First-principles data

According to ωB97M-V//r2SCAN+rVV10, bis(tert-butylimido)bis(dimethylamido)molybdenum adsorbed on a full inhibitor layer of bis(dimethylamino)dimethylsilane (bound by SiMe2(NMe2)2 + H* → SiC4H12N* + C2H7N; 1.8 per nm²), less one molecule per cell, on amorphous Al2O3 with 7.2 OH per nm² (1.11 nm² cell) (remark: not checked against measurements; crowded by its periodic images; it binds more strongly between the inhibitors; one patch of a glass that a learned potential made; the slab has a lower form) has an adsorption energy for molecular (undissociated) adsorption, negative if favorable of -1.41 eV.
At the LDA on r2SCAN+rVV10 geometries level, an unsupported (011) nanosheet comprising 8 cationic layers of orthorhombic Pca21-HfO2 (polar c axis, 1 NH substituting for O per face in a 37 Å² surface cell) (remark: not checked against measurements; includes the effect of the field from its faces' net charge; it may have no barrier to the lower form; rough, as the bare film leaves this phase; only metastable) shows a total-energy change per substitution of NH for O on the bare film, with uptake of NH3 and release of H2O (negative when energetically favoured) of 1.761 eV.
At the RPBE//rev-vdW-DF2 level, ZnF* on Rh(111) (remark: the same calculation in rev-vdW-DF2 missed its lab check) shows a formation energy w.r.t. Zn(s) + HF(g) + H2(g) of -0.95 eV.
According to PBEsol + Landauer transport, the bcc tungsten (110) junction with a 7-atomic-plane N-terminated rock-salt TiN(111) liner (stack given from the bottom up, 10/9/10 in-plane cell matching, maximum strain 1.3%, parallel close-packed rows) (remark: the same calculation in r2SCAN missed its lab check on sharp joins of pure metals; an idealized interface) has a Sharvin-corrected specific resistance of 2.33 fΩ m², an average electron reflection coefficient of 67.6 % and an areal Landauer conductance of 0.2901 ×10¹⁵ S/m².
According to RPBE, Al_6/TiN(111)-Ti (clean surface, Ti-terminated) (lowest-energy geometry found, no chemical reaction with the support) (remark: the same calculation in r2SCAN+rVV10 missed its lab check; a larger cell may hold a lower, longer shape; the slab's magnetism may be an artefact) has an E/atom above the bulk metal of -0.65 eV, an average energy per atom needed to remove all atoms of the cluster from the surface to vacuum as free atoms of 3.81 eV, a ΔE of fission into supported clusters of size 4 and 2 of 1.54 eV and a ΔE of fission into supported clusters of size 3 and 3 of 1.16 eV.
According to GGA-PBEsol, Mn at the Σ5 symmetric tilt GB in bcc Mo with boundary plane (210) and tilt axis [001] (solute in place of Mo, solute density per area 1.13 nm⁻²) (remark: the functionals differ on the solute's moment) has a local magnetic moment on the Mn solute of 0.61 μ_B.
At the scalar-relativistic LDA level, a single gas-phase pair of neutral Ar and Ba atoms (ΔE = E_pair − ΣE_atom, lowest electronic state identified) (remark: not checked against measurements) shows a two-body interaction energy at 2 Å separation of 5.704 eV, a two-body interaction energy at 2.2 Å separation of 2.720 eV, a two-body interaction energy at 2.4 Å separation of 1.242 eV, a two-body interaction energy at 2.6 Å separation of 0.548 eV, a two-body interaction energy at 2.8 Å separation of 0.240 eV and a two-body interaction energy at 3 Å separation of 0.108 eV.
At the DD-r2SCAN level, a native nitrogen interstitial in β-Si3N4 (total magnetic moment 1 μB for q = 0 and 0 μB for q = -1, metastable configuration at q = 0) shows a configuration coordinate displacement ΔQ for the 0/-1 transition of 2.27 amu^½ Å and a peak atomic displacement for the 0/-1 charge-state pair of 0.33 Å.